DFT results

r2SCAN+rVV10 predicts that Ca3Au2Bi2 in Cmmm has a plasma frequency of 4.82 eV, a rms Fermi velocity of 8.92 ×10⁵ m/s, a resistivity times mean free path of 20.7 ×10⁻¹⁶ Ω m², a lowest plasma frequency of 3.33 eV, a highest plasma frequency of 6.79 eV and a resistivity times mean free path along best axis of 12.3 ×10⁻¹⁶ Ω m².
DFT (r2SCAN) predicts that Ag12GaSn3 in P4/mmm has a plasma frequency of 7.22 eV, a rms Fermi velocity of 11.0 ×10⁵ m/s, a resistivity times mean free path of 10.7 ×10⁻¹⁶ Ω m², a lowest plasma frequency of 6.54 eV, a highest plasma frequency of 7.54 eV and a resistivity times mean free path along best axis of 9.95 ×10⁻¹⁶ Ω m².